First-principles data

Pt2Ga2Sn (No. 164) / HSE12 / calculated E_gap 0.0 eV
In2Ga5PSb6 (No. 160), at a pressure of 1.5 GPa / optPBE-vdW / calculated E_gap 0.0 eV